We ran r2SCAN+rVV10 on CuGdBaSe₂S in Cmcm, orthorhombic and found that its mean atoms-in-molecules (AIM) basin volume for Ba is 26.1 Å3, its mean atoms-in-molecules (AIM) basin volume for Gd is 16.6 Å3, its mean atoms-in-molecules (AIM) basin volume for Cu is 14.2 Å3, its mean atoms-in-molecules (AIM) basin volume for Se is 32.4 Å3 and its mean atoms-in-molecules (AIM) basin volume for S is 26.1 Å3.

When Ga₃RhSc₃Si₂ in P6̄2m, hexagonal is calculated with r2SCAN, the electronic density of states at the Fermi level N(EF) is 0.27 per eV per atom.

When V4MoMn3 in P4/mmm is calculated with r2SCAN, the V 3d partial density of states at the Fermi level per eV per V atom is 0.34, the Mo 4d partial density of states at the Fermi level per eV per Mo atom is 0.23 and the Mn 3d partial density of states at the Fermi level per eV per Mn atom is 0.27.

We ran r2SCAN on Al₃PdLa₃Ge₂ in P6̄2m, hexagonal and found that its La 5d partial density of states at the Fermi level per eV per La atom is 0.65, its La 4f partial density of states at the Fermi level per eV per La atom is 0.072, its Pd 4d partial density of states at the Fermi level per eV per Pd atom is 0.31, its Al 3p partial density of states at the Fermi level per eV per Al atom is 0.30, its Ge 4s partial density of states at the Fermi level per eV per Ge atom is 0.029 and its Ge 4p partial density of states at the Fermi level per eV per Ge atom is 0.16.

We ran r2SCAN on TlAgO2 in R-3m and found that its plasma energy ħω_p is 1.20 eV, its root-mean-square Fermi velocity is 2.41 ×10⁵ m/s, its ρλ is 133 ×10⁻¹⁶ Ω m², its lowest Drude plasma frequency is 1.19 eV, its ħω_p (max) is 1.20 eV and its product of resistivity and electron mean free path along the most favourable axis is 127 ×10⁻¹⁶ Ω m².

We ran r2SCAN on Sr2Pd2Zn in Immm and found that its palladium 4d occupation number per atom is 9.7, its Pd 4d-band center vs. EF (occupied states) is -2.95 eV, its zinc 3d occupation number per atom is 10 and its Zn 3d-band center vs. EF (occupied states) is -7.32 eV.

When Cu₂Ni₃Y in P6/mmm, hexagonal is calculated with r2SCAN, the CIELAB lightness L* is 82, the a* (CIELAB colour) is 3, the CIE b* is 7 and the chroma (C*ab) is 7.

We ran r2SCAN with spin–orbit coupling on InBiO₃ in C2/c, monoclinic and found that its valence-band spin splitting is 0.00 meV, its valence-band spin-splitting strength αv is 0.00 eV Å, its conduction-band spin splitting Δc is 0.00 meV and its k-linear conduction-band spin-splitting coefficient is 0.00 eV Å.